monoclinic SnTl4S4 (C2/m, no. 12), (30-2) facet by r²SCAN+rVV10 → surface energy 0.26 J/m^2
orthorhombic BaSb2Te4 (Pnma, no. 62), (111) facet by DFT-r2SCAN → surface energy 0.29 J/m^2
Mn7Pd9 (I4/mmm), (211) surface by DFT-r2SCAN → surface energy 1.81 J/m^2
orthorhombic SrCsI3 (Pnma, no. 62), (102) facet by DFT-r2SCAN → surface energy 0.18 J/m^2
tetragonal SnCuSrLiSe4 (I-4, no. 82), (100) facet by r²SCAN+rVV10 (remark: perhaps lowered by a distortion) → surface energy 0.44 J/m^2
Ca2ScSbO6 (P21/c), (111) surface by DFT-r2SCAN → surface energy 1.48 J/m^2
orthorhombic Cr2Se2S (Pbcn, no. 60), (210) facet by r²SCAN+rVV10 → surface energy 0.98 J/m^2
monoclinic Pd2Co3V (C2/m, no. 12), (100) facet by DFT-r2SCAN → surface energy 1.93 J/m^2
monoclinic BaKr2F6 (C2/m, no. 12), (001) facet by DFT-r2SCAN → surface energy 0.04 J/m^2
orthorhombic VZnS3 (C2221, no. 20), (151) facet by r²SCAN+rVV10 (remark: perhaps lowered by a distortion) → surface energy 0.32 J/m^2
Mo16Co13Si19 (Amm2), (011) surface, no spin by DFT-r2SCAN → surface energy 2.34 J/m^2
monoclinic Ti2In2O7 (C2/m, no. 12), (111) facet by DFT-r2SCAN → surface energy 1.07 J/m^2